First-principles data

## CaFe2O4-type Co2CaO4
r²SCAN+U results
mean Bader basin volume (Ca): 10.0 Å³
mean Bader basin volume (Co): 7.4 Å³
mean Bader basin volume (O): 10.1 Å³

## Sc2CoB6 in Pbam
r2SCAN results
nearest neighbours (B–B): 1.68 Å
nearest neighbours (Co–B): 2.20 Å
nearest neighbours (Sc–B): 2.43 Å

## ZnSrPoO in P63mc
r2SCAN results
calculated least direct gap with spin-orbit coupling: 0.62 eV

## C4H16N10O6S in P-1
r²SCAN+rVV10 results
formation energy: -0.54 eV per atom

## SnAg2Cl4 in I41/amd
r²SCAN+rVV10 shifted to the HSE06 gap results
onset of direct absorption at 1 per μm: 3.46 eV
calculated onset above band gap: 0.57 eV
onset of direct absorption at 10 per μm: 3.74 eV
direct absorption at 589 nm: 0.00 per μm
efficiency of an ideal solar cell 0.5 μm thick by direct absorption: 1.2 %

## CaSc2Au2 in P4/mbm
r2SCAN results
unscreened plasma energy of free electrons: 2.86 eV
least unscreened plasma energy over polarisations: 2.36 eV
lowest plasmon: 5.59 eV
plasmonic quality −ε1/ε2 at 633 nm: 0.64
sunlight absorbed by an opaque piece: 41 %
daylight through a 10 nm film: 41 %

## TaRb2Cl4F2 in C2/m
r²SCAN+rVV10 results
electron mass (along b): 7.7 m_e
electron mass (along a): 10 m_e

## Pd2AuZn3 in P4/mmm
r2SCAN results
field gradient Vzz (Pd): 3.91 ×10²¹ V/m²
field gradient's asymmetry (Pd): 0.00
quadrupole coupling size (Pd): 62.3 MHz
highest NQR line (Pd): 18.7 MHz

## Fe5Y in F-43m
r2SCAN results
permittivity at 633 nm (ε1): -6.5
permittivity at 633 nm (ε2): 28

## C15 Mn2Tb in Fd-3m
r2SCAN results
net moment without 4f moments: 0.00 μB per formula unit

## In2Au3Ge in Cmc21
r2SCAN results
interband ε2 (3 eV): 6.7
interband ε2 (5 eV): 3.7

## Ir3ZrCa2 in P63/mmc
r2SCAN results
remark: metallic, and in good metals electrons carry most of the heat
electronic thermal conductivity by Wiedemann Franz at 300 K: 7.4 W/(m K)
bulk over shear modulus: 3.06
longitudinal sound speed: 4.29 km/s
transverse sound speed: 2.05 km/s
mean sound speed: 2.30 km/s
Debye temperature: 255 K
minimum lattice thermal conductivity: 0.65 W/(m K)

## MgCo4Zn8 in I4/mmm
r2SCAN results
site moments (Co): 1.51 μB

## Ni7Sr2 in R-3m
r2SCAN results
magnetisation: 0.25 T
spin polarisation at Fermi level: -56 %

## C10H11BrO3 in Cc
r²SCAN+rVV10 results
elastic constant (C11): 22.7 GPa
elastic constant (C12): 8.1 GPa
elastic constant (C13): 12.2 GPa
elastic constant (C22): 19.3 GPa
elastic constant (C23): 9.1 GPa
elastic constant (C33): 20.0 GPa

## Bi2ZnPd7As2 in C2/m
r2SCAN results
quadrupole coupling size (As): 48.9 MHz
highest NQR line (As): 24.5 MHz